Computed values

Formula	Space group	Theory	C$_{44}$ [GPa]	Voigt-Reuss-Hill Poisson ratio ν$_{VRH}$
LiZrIrNi	F$\bar{4}$3m, No. 216	DFT (PBEsol)	60.10	0.435